Computed values

hybrid DFT (HSE06) gives the point defect Pd_Si (9-fold site) in orthorhombic Ta5Si3 (pentatantalum trisilicide) (space group No. 69) (1/12 substitution) an energy of substitution of 1.4 eV.
r²SCAN+D3(BJ) gives the point defect Ge_P (site 1 of 2) in trigonal Ga6P5As (space group No. 157) (1/15 substitution) (remark: doubtful) an energy of substitution of 1.8 eV.
PET-OMat-S (machine-learned potential) gives the point defect Al_Mo in beta-molybdenum diboride (space group No. 166) (1/8 substitution) an energy of substitution of 1.9 eV.
hybrid DFT (HSE06) predicts that the point defect As_S in orthorhombic BaIn2S2Se2 (space group No. 66) (1/8 substitution) has an energy of substitution of 2.3 eV.
MACE-MPA-0 (machine-learned potential) gives the point defect Pd_Ag (next to 8 Ag and 4 Ga) in tetragonal Ag6GaSn (space group No. 123) (1/24 substitution) an energy of substitution of -0.6 eV.
DFT (PBEsol) gives P substituting for Bi in SrPd2Bi (space group R-3m) (1 in 8) an energy of substitution of -0.1 eV.
MACE-MPA-0+D3(BJ) (machine-learned potential) gives the point defect Zn_Ga (site 1 of 2) in monoclinic In3Ga2Al3As8 (space group No. 8) (1/6 substitution) an energy of substitution of 0.5 eV.
DFT (r2SCAN) gives the point defect Ta_Nb (14-fold site) in monoclinic Nb6CP2 (space group No. 12) (1/18 substitution) an energy of substitution of 0.1 eV.